According to r²SCAN+rVV10, PtSnTe (space group P2₁3) has a bulk modulus K of 112 GPa.

According to r²SCAN+U, Co₁₀Ge₃O₁₆ (space group R3̄m) has a bulk modulus K of 182 GPa.